Calculated properties

Task: estimate the DFT (r2SCAN) result for Sn2PbSi in P2_1/m.
Answer: mean distance from the Pb site to its 4 nearest neighbours 2.840 Å

Q: What does DFT (r2SCAN) give for SnPbGe2 in Cm?
A: The mean distance from the Pb site to its 4 nearest neighbours is 2.723 Å.

Task: estimate the DFT (PBE) result for PbSi2 in C2/m.
Answer: mean distance from the Pb site to its 4 nearest neighbours 2.767 Å

Q: What does rev-vdW-DF2 give for PbGeO2 in Cm?
A: The mean distance from the Pb site to its 4 nearest neighbours is 2.405 Å.

Q: What does DFT (r2SCAN) give for Cd2Pb3Se2Te3 in Cm?
A: The mean distance from the Pb site to its 4 nearest neighbours is 3.105 Å.

Task: estimate the DFT (PBE) result for PbZn3SeSTe2 in Cm.
Answer: mean distance from the Pb site to its 4 nearest neighbours 2.964 Å

Task: estimate the DFT (PBE) result for Pb3Ge5 in Cm.
Answer: mean distance from the Pb site to its 4 nearest neighbours 2.806 Å

Q: What does DFT (r2SCAN) give for PbSi3 in C2/m?
A: The mean distance from the Pb site to its 4 nearest neighbours is 2.706 Å.

Q: What does DFT (PBE) give for PbGeSiO6 in P2?
A: The mean distance from the Pb site to its 4 nearest neighbours is 2.070 Å.

Q: What does DFT (PBE) give for SnGe6Pb in Pm?
A: The mean distance from the Pb site to its 4 nearest neighbours is 2.707 Å.

Task: estimate the DFT (PBE) result for ordered Sn0.25Ge1.75Pb in Cm.
Answer: mean distance from the Pb site to its 4 nearest neighbours 2.798 Å

Task: estimate the DFT (PBE) result for SnPb5Si2 in Cm.
Answer: mean distance from the Pb site to its 4 nearest neighbours 2.957 Å

Task: estimate the DFT (PBE) result for PbSiGe in Cm.
Answer: mean distance from the Pb site to its 4 nearest neighbours 2.802 Å

Task: estimate the DFT (PBEsol) result for Sn4PbGe3 in Pm.
Answer: mean distance from the Pb site to its 4 nearest neighbours 2.829 Å

Q: What does DFT (PBE) give for PbSi5Ge6 in Cm?
A: The mean distance from the Pb site to its 4 nearest neighbours is 2.683 Å.

Q: What does DFT (r2SCAN) give for ordered Sn1.5Si0.5Pb in Cm?
A: The mean distance from the Pb site to its 4 nearest neighbours is 2.913 Å.